formula & system & theory & remark & result \\
\hline
pristine surface of amorphous InGaZnO4 & surface Zn atom (bonded to 3 O, and to O of the adsorbate; 1.6 Å below the adsorbate-free surface's top heavy atom) beside intact adsorbed W(CO)6, surface coverage 0.86 nm⁻² & r2SCAN+rVV10 & one small patch, and a learned potential made the glass; a bond of the surface opens & min. Zn-O bond distance 1.91 Å; longest Zn-O bond distance 2.03 Å; interatomic distance of the Zn-O bond (substrate to adsorbate) 2.05 Å \\
O interstitial at the Σ3 (111)[1-10] symmetric tilt grain boundary in CsCl-type IrAl & area per solute atom of 0.62 nm² & DFT-PBEsol & not checked against measurements & E_seg at the most stable site, relative to a bulk IrAl interstitial site (negative = bound) -2.34 eV \\
gaseous TaMeCl2 & name: dichloro(methyl)tantalum & PBE0-D3(BJ)//ωB97X-D3(BJ) & not checked against measurements; a ground state's spin is unsure & vertical ionisation energy (VIE) 7.48 eV; IP_ad 7.10 eV; vertical electron affinity EA_v 0.87 eV; AEA 0.97 eV; vertical detachment energy (VDE) of the anion 1.18 eV \\
amorphous indium gallium oxide with an atomic In:Ga ratio of 2:1 & Ga atom (bonded to 5 O; 3.33 Å from the defect) at an O vacancy holding one H (charge +1; as H on metal; the missing O was bonded to 2 In and 1 Ga; nearest metals In at 1.9 Å, In at 2.1 Å, Ga at 2.6 Å, Ga at 3.1 Å and Ga at 3.3 Å) & DFT-r2SCAN & such values missed their lab check; a learned potential made the glass & ⁷¹Ga C_Q -23.6 MHz; η (EFG) 0.78 \\
HCOOH* dissociation to COOH* + H* on CH2CHCH2/Mo(110) with 2.7 CH2CHCH2 species/nm² & A = 1.12 nm² & harmonic transition-state theory on optB88-vdW//rev-vdW-DF2 & the same calculation in rev-vdW-DF2 missed its lab check on clean surfaces' barriers & log10 of the rate constant of the forward reaction in s⁻¹ at 200 °C 11.4; log10 of the rate constant of the forward reaction in s⁻¹ at 300 °C 11.8; log10 of the rate constant of the forward reaction in s⁻¹ at 400 °C 12.0; log10 of the reverse rate coefficient in s⁻¹ per surface site at 300 °C, for unit coverages of the reacting species 4.4 \\
gaseous Sb(OH)3 & name: trihydroxoantimony & binary-encounter-Bethe (BEB) theory on Hartree-Fock orbitals with an ωB97M-V threshold & not checked against measurements & Maxwellian electron-impact ionization rate coefficient at T_e = 2 eV 1.2e-16 m³/s; Maxwellian electron-impact ionization rate coefficient at T_e = 3 eV 1.2e-15 m³/s; Maxwellian electron-impact ionization rate coefficient at T_e = 5 eV 8.7e-15 m³/s; Maxwellian electron-impact ionization rate coefficient at T_e = 10 eV 5.1e-14 m³/s \\
the aqueous cleavage of the Si-O bond of Si(OSiH3)2(OH)-OSiH3 (a cluster model of SiO2) by water (helped by H3PO4) & 3 further explicit waters, etchant at 1 mol/L, an alternative to the lowest path found, associative path & LC-ωPBE-D3(BJ)/SMD//B3LYP-D4 & this method missed its lab check & Δ‡G at 25 °C (greatest increase from the reactants or any preceding local minimum) 93.1 kJ/mol \\
freestanding Hf0.5Zr0.5O2 membrane with (101) faces and 5 cation layers, derived from the tetragonal P42/nmc polymorph & indexed with a = 3.6 Å, b = 3.6 Å, c = 5.2 Å, alternating Hf/Zr layers, coverage of 1 H2O per 45 Å² surface cell on each side & PBEsol on r2SCAN+rVV10 geometries & not checked against measurements; sensitive to the arrangement of H & absolute value of the vacuum-level discontinuity across the film 0.04 eV \\
pristine (111) facet of Ir & ordered monolayer of the thiol C4H10S (R-SH → RS* + ½ H2, R = butyl), coverage 4.49 molecules nm⁻², 2 per surface cell & BEEF-vdW on rev-vdW-DF2 geometries & this kind of calculation missed its lab check; such changes were mostly too negative & ΔΦ -1.95 eV \\
magnesium monoxide & B substituting for Mg & DFT-r2SCAN & - & B–O nearest-neighbour bond length for charge 0 1.54 Å; magnitude of the B displacement from its lattice site for defect charge 0 0.69 Å; B–O nearest-neighbour bond length for charge -1 1.38 Å; magnitude of the B displacement from its lattice site for defect charge -1 0.64 Å \\
Ti-site-substituted CaTiO3 in the perovskite structure (2 Hf per 8 f.u.) & single quasirandom supercell with P21 symmetry at zero stress & r2SCAN+rVV10 & not checked against measurements & normalised weight w_O at the valence band edge 0.94; Ti character of the CBM 0.94 \\
fluorinated (0001)-oriented alpha-phase Al2O3, fluorine areal density 10.2×10¹⁴ cm⁻² & reaction Al(NMe2)* + F* + HNMe2(g) → Al(NMe2)2* + HF(g) at a top Al atom (originally bonded to 3 F and 3 O), on a reconstructed surface, cell area 1.37 nm² & r2SCAN+rVV10 & not checked against measurements; the starting site has a lower form; the surface has many rebuilt forms, and lower ones may exist & reaction energy ΔE for taking up the ligand 0.57 eV \\